Calculated properties

We ran DFT (r2SCAN) on an added hydrogen atom in amorphous Ru72B28 (averaged over cells, excluding ZPE) (remark: this method missed its lab check on diffusion barriers; for H in metallic glasses such barriers are mostly above the measured ones; a learned potential made the glass) and found that its activation energy for permeation per atom relative to H2 gas is 0.71 eV and its activation energy of the diffusion coefficient is 0.68 eV.
When an extra Cl atom in amorphous TaC (in one cell, at the highest saddle of the easiest endless path, with nearby atoms Ta 2.36, Ta 2.39, Ta 2.44, C 2.50, C 2.50, Ta 2.86, Ta 2.97 Å away, without zero-point energy) is calculated with DFT (r2SCAN) (remark: not checked against measurements; an unconverged hop may be higher; for H in metallic glasses such barriers are mostly above the measured ones; a learned potential made the glass), the activation energy for permeation per atom relative to Cl2 gas is 4.21 eV.
When an added hydrogen atom in amorphous W64B20N16 (one supercell, highest-energy transition state of the easiest percolating path, with W atoms at 1.74, 1.79 and 1.86 Å, ZPE not included) is calculated with RPBE on rescaled r2SCAN geometries (remark: not checked against measurements; for H in metallic glasses such barriers are mostly above the measured ones; a learned potential made the glass), the activation energy for permeation per atom relative to H2 gas is 1.10 eV and the activation energy of the diffusion coefficient is 1.03 eV.
We ran RPBE on rescaled r2SCAN geometries on an added hydrogen atom in amorphous W4N (averaged over cells, excluding ZPE) (remark: not checked against measurements; for H in metallic glasses such barriers are mostly above the measured ones; a learned potential made the glass) and found that its activation energy for permeation per atom relative to H2 gas is 0.82 eV and its activation energy of the diffusion coefficient is 0.88 eV.
When an added hydrogen atom in amorphous Ti42C17N41 (averaged over cells, excluding ZPE) is calculated with DFT (r2SCAN) (remark: not checked against measurements; for H in metallic glasses such barriers are mostly above the measured ones; a learned potential made the glass), the activation energy for permeation per atom relative to H2 gas is 1.14 eV and the activation energy of the diffusion coefficient is 1.67 eV.
We ran RPBE on rescaled r2SCAN geometries on an added oxygen atom in amorphous Ru80P20 (averaged over cells, excluding ZPE) (remark: not checked against measurements; for H in metallic glasses such barriers are mostly above the measured ones; a learned potential made the glass) and found that its overall activation barrier per atom for permeation from triplet O2 in the gas phase is 1.13 eV.
When an added boron atom in amorphous Ta4N5 (in one cell, at the highest saddle of the easiest endless path, with nearby atoms N 1.44, N 1.55, Ta 2.41, Ta 2.47, Ta 2.71 Å away, without zero-point energy) is calculated with PBEsol on rescaled r2SCAN geometries (remark: not checked against measurements; for H in metallic glasses such barriers are mostly above the measured ones; a learned potential made the glass), the Q_perm per atom, from α-rhombohedral B is 1.66 eV.
When an extra N atom in amorphous Ru80P20 (in one cell, at the highest saddle of the easiest endless path, with nearby atoms Ru 1.87, Ru 1.89, Ru 1.93 Å away, without zero-point energy) is calculated with DFT (r2SCAN) (remark: not checked against measurements; for H in metallic glasses such barriers are mostly above the measured ones; a learned potential made the glass), the activation energy for permeation per atom relative to N2 gas is 1.71 eV and the activation energy of the diffusion coefficient is 1.41 eV.
We ran DFT (r2SCAN) on an added nitrogen atom in amorphous Ta4N (in one cell, at the highest saddle of the easiest endless path, with nearby atoms Ta 2.02, Ta 2.12, Ta 2.15, Ta 2.33, Ta 2.33 Å away, without zero-point energy) (remark: not checked against measurements; exchange with the host's own atoms wasn't searched, and may be easier; for H in metallic glasses such barriers are mostly above the measured ones; a learned potential made the glass) and found that its activation energy for permeation per atom relative to N2 gas is -0.75 eV and its activation energy of the diffusion coefficient is 2.17 eV.
When an extra C atom in amorphous W36Si14N50 (in one cell, at the highest saddle of the easiest endless path, with nearby atoms N 1.29, W 2.18, W 2.28 Å away, without zero-point energy) is calculated with DFT (r2SCAN) (remark: not checked against measurements; the glass itself settled at a saddle, which makes this unsure; for H in metallic glasses such barriers are mostly above the measured ones; a learned potential made the glass), the permeation activation energy per atom relative to diamond is 3.04 eV.
When an added sulfur atom in amorphous Ti37Al27C36 (in one cell, at the highest saddle of the easiest endless path, with nearby atoms Al 2.39, Al 2.41, Ti 2.45, Ti 2.45, Ti 2.55, Al 2.74 Å away, without zero-point energy) is calculated with RPBE on rescaled r2SCAN geometries (remark: not checked against measurements; for H in metallic glasses such barriers are mostly above the measured ones; a learned potential made the glass), the overall activation barrier per atom for permeation from triplet S2 in the gas phase is 0.33 eV.
When an added helium atom in amorphous Ti35Si22N43 (averaged over cells, excluding ZPE) is calculated with DFT (r2SCAN) (remark: not checked against measurements; for H in metallic glasses such barriers are mostly above the measured ones; a learned potential made the glass), the Ea,perm per atom (He gas reference) is 2.77 eV.
We ran RPBE on rescaled r2SCAN geometries on an added chlorine atom in amorphous Ta50Si20N30 (in one cell, at the highest saddle of the easiest endless path, with nearby atoms Si 2.26, Ta 2.39, Ta 2.45, Si 2.46, Ta 2.47, Ta 2.65 Å away, without zero-point energy) (remark: not checked against measurements; a lower path may have been missed; for H in metallic glasses such barriers are mostly above the measured ones; a learned potential made the glass) and found that its activation energy for permeation per atom relative to Cl2 gas is 4.90 eV.
When an added nitrogen atom in amorphous Ta75Si25 (averaged over cells, excluding ZPE) is calculated with PBEsol on rescaled r2SCAN geometries (remark: not checked against measurements; for H in metallic glasses such barriers are mostly above the measured ones; a learned potential made the glass), the activation energy for permeation per atom relative to N2 gas is -0.62 eV.
We ran RPBE on rescaled r2SCAN geometries on an added argon atom in amorphous Ru50Ta50 (averaged over cells, excluding ZPE) (remark: not checked against measurements; the chain of hops may not join up in DFT; for H in metallic glasses such barriers are mostly above the measured ones; a learned potential made the glass) and found that its Ea,perm per atom (Ar gas reference) is 9.04 eV.
We ran PBEsol on rescaled r2SCAN geometries on an extra Ar atom in amorphous Ta36Si14N50 (mean over cells, without zero-point energy) (remark: not checked against measurements; one hop may have a higher saddle; the chain of hops may not join up in DFT; leaves out a cell with no converged saddle; for H in metallic glasses such barriers are mostly above the measured ones; a learned potential made the glass) and found that its Ea,perm per atom (Ar gas reference) is 7.24 eV.